First-principles data

crystal & system & method & remark & transition level above valence band of 4H-SiC (+2/0) [eV] & transition level below conduction band of 4H-SiC (+2/0) [eV] & transition level above valence band of amorphous SiO2 (+2/0) [eV] & transition level below conduction band of amorphous SiO2 (+2/0) [eV] \\
\hline
near-interface C_Si in SiO₂/4H-SiC (polar faces) & 1.4 Å into the 4H-SiC from interface 2, the C face, (000-1), of 4H-SiC against SiO2, at a site bonded to 4 C & HSE & one site in one model; includes a wider rearrangement of the stack; this method missed its lab check & 0.53 & 2.60 & 2.90 & 4.57 \\